First-principles data

Calculations on orthorhombic AuAg2In (Pmmm) with LDA (remark: without LO-TO splitting) yield a maximum zone-center phonon frequency (no LO-TO splitting) of 178 1/cm.

Calculations on La2Y2O4TeSe (Amm2) (+1% biaxial strain in the (001) plane) with r2SCAN yield a computed minimum direct energy gap of 2.583 eV.